Q: What does r2SCAN+rVV10 give for MgCsSbCl6 (P312, No. 149)?
A: The electron effective mass in the ab plane is 1.7 m_e and the me*[001] is 4.0 m_e.

Task: estimate the r²SCAN result for PdIr2Mg6 (P-3m1, No. 164).
Answer: free-carrier plasma energy without interband screening 4.80 eV, minimum unscreened ħω_p over polarizations 4.20 eV, first (lowest) plasmon energy 14.27 eV, −ε′/ε″ (633 nm) 0.54, αs (opaque sample) 37 % and daylight transmittance of a 10 nm film 33 %

Task: estimate the r2SCAN+rVV10 result for OsKCl6 (C2/c, No. 15).
Answer: valence-band separation Ev1 − Ev2 within the VBM spin channel 0.00 eV

Task: estimate the r2SCAN+rVV10 result for C4H3N3O4Zn (Pca21, No. 29).
Answer: zinc 3d occupation number per atom 9.9, band center ε_3d − E_VBM of occupied Zn states -4.37 eV, carbon 2p occupation number per atom 2.3, band center ε_2p − E_VBM of occupied C states -4.89 eV, oxygen 2p occupation number per atom 4.6 and band center ε_2p − E_VBM of occupied O states -3.36 eV